Calculated properties

Compound; System; Theory; Remark; Thermochemical threshold energy at 0 K [eV]
dissociation of an isolated YOF molecule into YO and F⁻ upon capture of a free electron; -; PBE0-D3(BJ)//ωB97X-D3(BJ); not checked against measurements; 2.57
gas-phase dissociative ionization e⁻ + Sn(NMe2) → Sn⁺ + NMe2 + 2 e⁻; -; r2SCAN-D4//ωB97X-D3(BJ); not checked against measurements; 9.69
electron-induced dipolar dissociation of gaseous AlF(NH₂) into F⁻ and Al(NH₂)⁺; -; B2GP-PLYP-D3(BJ)//ωB97X-D3(BJ); not checked against measurements; 9.93
reaction SnCl₂I₂(g) + e⁻ → SnCl₂I⁺(g) + I(g) + 2e⁻; -; PBE0-D3(BJ)//ωB97X-D3(BJ); not checked against measurements; 10.65
gas-phase dissociative ionization e⁻ + AlCl3(NMe3) → AlCl2(NMe3)⁺ + Cl + 2 e⁻; -; B2GP-PLYP-D3(BJ)//ωB97X-D3(BJ); not checked against measurements; 11.12
gas-phase dissociative ionization e⁻ + ScHEt2 → ScHEt⁺ + C2H5 + 2 e⁻; -; CCSD(T)//ωB97X-D3(BJ); not checked against measurements; 8.91
gas-phase dissociative ionization e⁻ + InH2(hmds) → InH2 + hmds⁺ (rearranged) + 2 e⁻; hmds: bis(trimethylsilyl)amido; B2GP-PLYP-D3(BJ)//ωB97X-D3(BJ); not checked against measurements; 9.22
gas-phase dissociative ionization e⁻ + Si(NMe2)(OEt) → Si(NMe2) + OEt⁺ (rearranged) + 2 e⁻; -; ωB97M-V//ωB97X-D3(BJ); not checked against measurements; 10.87